r2SCAN-L predicts that the (0001) surface of RhPd3As8 in R-3 (6.9 Å film) (remark: doubtful: the cells may differ in a second way, such as a distortion that only some of them made, so their differences needn't come from the stated change) has a work function Φ of 4.78 eV. r2SCAN+rVV10 gives LaPd2GaGe in P4/nmm, tetragonal a DOS within ~0.2 eV of E_F of 0.604 states/eV per atom. hybrid DFT (HSE06) gives Sr2Ni2As2N in P-1, triclinic a computed bandgap of 0.00 eV. hybrid DFT (HSE06) gives a neutral Hf vacancy (site 1 of 3) in Hf3NbMo2N6 in R3 (48-atom cell) a DOS within ~0.4 eV of E_F of 0.263 states/eV per atom. DFT (PBEsol) predicts that ordered Ba0.75Sr0.25O2 in Immm, orthorhombic has a cell volume per atom of 15.5 Å³/atom. DFT (r2SCAN) predicts that a substitutional Zn impurity at the Ga site in LaCo3Ga2 in P6/mmm, hexagonal (1 in 12) has a length of lattice vector a of 8.949 Å, a c of 4.049 Å, an average distance from the impurity site to the 6 nearest atoms of 2.554 Å and a volume change per atom of 0.354 %. HISS gives HfMoCr4 in F-43m, cubic a DOS within ~0.4 eV of E_F of 0.524 states/eV per atom. r2SCAN+rVV10 predicts that Sc2GeSe4 in R3m, rhombohedral has a length of lattice vector a of 3.809 Å and a c of 40.72 Å. r2SCAN+rVV10 predicts that Pt2SSe2Te in Cm has a DOS within ~0.4 eV of E_F of 0.198 states/eV per atom. PET-OMat-S (machine-learned potential) gives P substituting for Bi in Sr2Ca2SbBiO in I4mm (1 in 5) a substitution energy of -0.37 eV. r2SCAN+SOC predicts that the (101) facet of Zr5Ru4Cu in P4/mmm, tetragonal (12.6 Å film) has a DOS within ~0.2 eV of E_F of 0.615 states/eV per atom. DFT (PBEsol) predicts that LuAgSn in P31m, trigonal has a DOS within ~0.4 eV of E_F of 0.193 states/eV per atom. hybrid DFT (HSE06) predicts that the (001) facet of Ti8Nb in I4/mmm, tetragonal (6.0 Å film) has a computed bandgap of 0.00 eV. PET-OMAD-S (machine-learned potential) predicts that Sc5Ir4Ga in P4/mmm has a frequency of the lowest Γ-point optical mode (negative values denote imaginary frequencies) of 54.97 cm⁻¹. TASK predicts that the (110) facet of Al3PAsSb in C2221, orthorhombic (11.0 Å film) has an IP of 4.24 eV. DFT (r2SCAN) predicts that Ni2Co3Ru5 in Amm2, orthorhombic (remark: doubtful: it includes the strain energy of another functional's geometry) has a formation energy of 0.20 eV per atom.